First-principles data

DFT-r2SCAN gives V(Ca)^{0} in CaYPd6 in P4/mmm (pure-element reservoirs, 32-atom supercell) a formation energy E_f of 3.81 eV.
DFT-PBEsol gives Ir substituting for Pt in Mg6Rh2Pt in P-3m1 (1 in 4) a substitution energy E_sub of 1.13 eV.